Calculated properties

We ran r2SCAN+rVV10 on Li2VO3(OH) (P21) and found that its incompressibility is 42 GPa.